Computed values

Crystal; Case; Theory; Remark; Result
Si(111) covered by 1 ML H (one per top Si atom); etch step (*Si)GeH2F + HF(g) → *SiH + GeH2F2(g) (HF breaking the last Ge-Si back bond), 1.15 nm² supercell; HSE06-D3(BJ)//r2SCAN+rVV10; r2SCAN+rVV10 missed its lab check on barriers; "activation barrier (from the adsorbed state) 1.99 eV; transition-state energy (relative to the separated reactants) 1.60 eV; reverse barrier (from the adsorbed products) 1.72 eV"
Si0.5Ge0.5(100)-(2×1), with one H on each dimer atom; etch step (*Ge)2(*GeH)Si(OH) + H2O(g) → (*Ge)(*GeH)Si(OH)2 + *GeH (H2O breaking the Si-Ge back bond), at the Si that starts bonded to O at 1.66, Ge at 2.39, Ge at 2.39 and Ge at 2.46 Å, whose 2.39 Å bond breaks, 1.22 nm² cell; HSE06-D3(BJ)//r2SCAN+rVV10; "r2SCAN+rVV10 missed its lab check on barriers; one random arrangement of the alloy"; "activation barrier (from the adsorbed state) 1.49 eV; transition-state energy (relative to the separated reactants) 0.99 eV; reverse barrier 1.19 eV"
amorphous Si₃N₄, surface groups: 4.3 NH₂/nm² + 4.3 NH/nm²; reaction N-H* + butanal → N-(butanal·H)*, surface cell area 1.16 nm²; optB88-vdW//r2SCAN+rVV10; "r2SCAN+rVV10 missed its lab check on barriers; its edge-sharing tetrahedra may be unusually reactive; one patch of a glass that a learned potential made; the slab has a lower form"; "activation barrier (from the adsorbed state) 0.74 eV; transition-state energy (relative to the separated reactants) -0.06 eV"
amorphous SiO2 with 4.1 OH per nm²; "reaction Ru(acac)2(CO)2 → Ru(acac)2(CO)* + CO (Ru(acac)2(CO)2 = bis(acetylacetonato)dicarbonylruthenium) at a full inhibitor layer of (dimethylamino)trimethylsilane (bound by SiMe3(NMe2) + H* → SiC3H9* + C2H7N; 2.8 per nm²), less one molecule per cell,, 1.45 nm² cell"; optB88-vdW//r2SCAN+rVV10; "not checked against measurements; an unconfirmed saddle; crowded by its periodic images; one patch of a glass that a learned potential made; the slab has a lower form"; activation barrier (from the adsorbed state) 1.98 eV
hydroxylated monoclinic HfO2(001), with 7.6 bridging OH per nm²; reaction O-H* + GaMe3 → O-GaMe2* + CH4 (first ligand exchange), 1.06 nm² cell; RPBE//r2SCAN+rVV10; r2SCAN+rVV10 missed its lab check on barriers; "activation barrier (from the adsorbed state) 0.52 eV; transition-state energy (relative to the separated reactants) 0.77 eV; reverse barrier (from the adsorbed products) 1.14 eV; overall barrier (largest rise from any state to a later one, desorption included) 0.77 eV"
H-terminated Ge(100)-(2×1) with one H per dimer atom; reaction Ge-H* + SiMe3(NMe2) → Ge-SiMe3* + HNMe2 (ligand exchange on a hydrogen-ended surface), 1.28 nm² supercell; rev-vdW-DF2//r2SCAN+rVV10; not checked against measurements; "activation barrier (from the adsorbed state) 0.73 eV; transition-state energy (relative to the separated reactants) 0.29 eV; reverse barrier (from the adsorbed products) 0.71 eV; overall barrier (largest rise from any state to a later one, desorption included) 0.73 eV"
clean W(110) surface; "reaction Ru(cymene)(chd) → RuC16H20* + H* + H* (in which further bonds part too; Ru(cymene)(chd) = (1,3-cyclohexadiene)(p-cymene)ruthenium), surface cell area 1.13 nm²"; RPBE//r2SCAN+rVV10; "r2SCAN+rVV10 missed its lab check on barriers; crowded by its periodic images; from a constrained structure, not a true saddle; the adsorbed molecule has a nearly broken bond"; activation barrier (from the adsorbed state) 0.45 eV
clean TiN(100); "reaction C5H13O2Si* → C3H7* + C2H6O2Si* at a full inhibitor layer of trimethoxy(propyl)silane (bound by Si(nPr)(OMe)3 → SiC5H13O2* + CH3O*; 1.7 per nm²), surface cell area 1.78 nm²"; rev-vdW-DF2//r2SCAN+rVV10; "r2SCAN+rVV10 missed its lab check on layers' densities and losses; an unconfirmed saddle; the saddle may be that of another motion"; activation barrier 1.56 eV